With r²SCAN, we obtain for Sb_Si substitutional defect at the Si(001)-SiO2 interface, abrupt-interface model (1.69·10¹⁴ at./cm²) (remark: a nearly equal site gives another shift; includes band bending; an idealized interface; this method failed its lab check) a dopant-induced potential step at the SiO2/Si interface (positive when SiO2 bands rise relative to Si) of -0.56 eV.